Simulation summary

r²SCAN predicts that a neutral Al-on-Sb antisite defect (next to 4 Al) in Al₄Ga₂P₃Sb₃ (space group No. 6) (48-atom supercell, referenced to the pure elements) (remark: doubtful) has a formation energy E_f of 2.35 eV.

HSE06 gives a neutral Ca vacancy in InCu₂Ca (space group No. 51) (32-atom supercell, referenced to the pure elements) (remark: doubtful: it includes the strain energy of another functional's geometry) a formation energy E_f of 2.05 eV.

rev-vdW-DF2 predicts that a neutral Zr vacancy (site 2 of 3) in ordered Hf₀.₆₂₅Zr₀.₃₇₅C (space group No. 156) (48-atom supercell, referenced to the pure elements) (remark: doubtful: it includes the strain energy of another functional's geometry) has a formation energy E_f of 8.31 eV.

rVV10 gives a neutral S vacancy (site 3 of 7) in ZrSn3S7Se (space group Pm) (36-atom cell, from the pure elements) a formation energy E_f of 1.38 eV.

r²SCAN predicts that a neutral Y vacancy in BiYLa (space group No. 129) (24-atom supercell, referenced to the pure elements) has a formation energy E_f of 0.70 eV.

HSE06 gives neutral interstitial Cu in MoTiSeTe₃ (space group No. 2) (24-atom supercell, referenced to the pure elements) (remark: doubtful: it includes the strain energy of another functional's geometry) a formation energy E_f of -0.09 eV.

SevenNet-0 (machine-learned potential) gives a neutral Ni vacancy (site 2 of 4) in Al₆Ni₄CoRh (space group No. 25) (24-atom supercell, referenced to the pure elements) a formation energy E_f of 0.98 eV.

MACE-MPA-0 (machine-learned potential) predicts that a neutral Ge vacancy (site 2 of 7) in ordered Sn₀.₃₇₅Ge₀.₄₃₇₅Si₀.₁₈₇₅ (space group No. 6) (32-atom supercell, referenced to the pure elements) has a formation energy E_f of 1.36 eV.